{"formula": "Be2Sn3Se3S3Cl4", "sg": "P-1, no. 2", "xc": "r2SCAN meta-GGA", "volume [Å³/atom]": 28.0}
{"formula": "Zr8Ga3C6", "sg": "P2/m, no. 10", "xc": "r2SCAN meta-GGA", "volume [Å³/atom]": 14.6}